Within HSE06 on r²SCAN geometries, an O atom (neighbours In at 2.06 Å (which has 6 O), In at 2.09 Å (4 O), In at 2.12 Å (6 O); 3.33 Å from the defect) at an O vacancy with one H 4.0 Å away (charge 0; as H on metal; the missing O was bonded to 2 In and 2 Ga; the metals nearest to the vacant site are In at 1.7 Å, Zn at 1.8 Å, Ga at 2.2 Å, Ga at 3.2 Å and Ga at 3.6 Å) in amorphous 2:3:1 indium-gallium-zinc oxide (remark: not checked against measurements; a learned potential made the glass; it may ionize in a larger cell; this form is never the stable one in HSE06) is found to have a ¹⁷O isotropic hfcc of -58.5 MHz, a smallest-magnitude ¹⁷O A-tensor principal component of -47.8 MHz, a principal value of A(¹⁷O) with the second-largest magnitude of -47.9 MHz and a ¹⁷O hyperfine coupling A_zz (largest-magnitude principal value) of -79.6 MHz.